copper manganese oxide CuMn₂O₄ (space group Imma) by r²SCAN+rVV10 → mass density 5.37 g/cm³, ΔE vs. competing phases 64 meV atom⁻¹, E_coh 4.92 eV atom⁻¹ [expt.: CuMn2O4 (Fd-3m): density = 5.01 g/cm³]
manganese rhodium nitride Mn₃RhN (space group P-4m2) by DFT (PBE) → mass density 8.08 g/cm³, ΔE vs. competing phases -23 meV atom⁻¹, E_coh 4.83 eV atom⁻¹, density of states at the Fermi level 0.59 per eV per atom
beta-MoSi₂ (space group P6₂22) by DFT (r2SCAN) → mass density 6.33 g/cm³, ΔE vs. competing phases 30 meV atom⁻¹, E_coh 5.43 eV atom⁻¹ [expt.: density = 6.29 g/cm³ (C40, hexagonal, X-ray)]
half-Heusler TiCoAs by DFT (r2SCAN) → mass density 7.00 g/cm³, ΔE vs. competing phases -153 meV atom⁻¹, E_coh 4.95 eV atom⁻¹